| formula | theory | shortest nearest-neighbour distance across the interface [Å] | interface dipole [eV] |
|---|---|---|---|
| Tb (0001)/MgF₂ (100) interface | r2SCAN+rVV10 | 2.25 | -0.57 |